Calculated properties

Crystal; Space group; Case; Functional; Remark; Result; lab value
ordered BaSi0.5Ge0.5; #38; -; GGA-PBEsol; -; ΔE_f -0.57 eV per atom; -
LaAgSn; #186; -; TASK; -; calculated band gap 0.00 eV; -
Mg2AsN3; #36; -; GGA-PBEsol; -; "harmonic mean of the directional hole effective masses 1.287 m_0; Hill-averaged shear modulus G_H 70.12 GPa; E_Hill 179.7 GPa; largest normal-mode wavenumber at the simulation cell's Brillouin-zone center 823.0 cm^-1; ν (Hill average) 0.281; speed of sound (longitudinal, polycrystalline) 7.789 km/s"; -
Te2Se; #160; at 1.5 GPa; MN15; -; calculated band gap 1.65 eV; -
BaCdO2; #62; -; r²SCAN+D4; without LO-TO splitting; ω_max(Γ) 490 cm^-1; -
Pb2SeTe; P4/nmm; +1.6% biaxial strain in the (001) plane; r²SCAN+rVV10; -; "E(ε) − E(0) 6.547 meV atom⁻¹; avg. in-plane stress (+ = tension) 1.979 GPa"; -
FeOsRhGe; #216; -; GGA-PBEsol; -; volume 13.2 Å³/atom; -
AgCuGa2Se4; #82; at 6 GPa; HSE06; -; lowest optical phonon frequency at Γ (imaginary shown as negative) 30.94 cm^-1; -
Rb2SCl4I2; #139; -; r²SCAN+D4; -; lowest optical phonon frequency at Γ (imaginary shown as negative) 23.25 cm^-1; -
Hf5Pt3; #115; +3% uniaxial strain along [001]; r²SCAN; -; mean strain normal to the load axis -0.762 %; -
α-B; R-3m; +2.4% biaxial strain in the (0001) plane; GGA-PBEsol; -; calculated band gap 1.70 eV; unstrained B (phase not stated): band gap = 1.55 eV (298 K)
Rb2MnCl5Br; #107; -; HSE06; -; volume 29.3 Å³/atom; -
BaSeBr; Immm; -; B3PW91; -; calculated smallest direct gap 3.239 eV; -
RbAgCaH4; #107; -; evGW0@r²SCAN; -; calculated band gap 3.35 eV; -
MgHfPd; #129; -; r²SCAN; -; volume 18.4 Å³/atom; -
ZrTaAu8; #65; -; r²SCAN; -; ΔE_f -0.16 eV per atom; -